According to HISS, an O vacancy holding one H in amorphous In-Sn oxide (In:Sn = 9:1) (remark: a learned potential made the glass; not checked against measurements; in r2SCAN it would probably ionise first at most sites) has a standard deviation over sites of the lowest single-hop barrier (charge +1, from H on metal to a hydroxyl) of 0.33 eV and a standard deviation over sites of the lowest single-hop barrier (charge +1, H moves among the metals) of 0.83 eV.

At the DD-PBE0 level, interstitial F in amorphous In-Ga-Zn oxide (In:Ga:Zn = 3:2:1) (remark: a learned potential made the glass; not checked against measurements; a lower hop is often missed; one hop doesn't show how mobile it is) shows a standard deviation over sites of the lowest single-hop barrier (charge -1, F moves to another place) of 0.34 eV.

According to DD-PBE0, F interstitial in amorphous In-Zn-O (In:Zn = 1:3) (remark: a learned potential made the glass; not checked against measurements; a lower hop is often missed; one hop doesn't show how mobile it is) has a standard deviation over sites of the lowest single-hop barrier (charge -1, F moves to another place) of 0.37 eV.

According to DD-PBE0, Cl interstitial in amorphous In-Ga-O (In:Ga = 1:5) (remark: a learned potential made the glass; not checked against measurements; a lower hop is often missed; one hop doesn't show how mobile it is) has a standard deviation over sites of the lowest single-hop barrier (charge -1, Cl moves to another place) of 0.73 eV.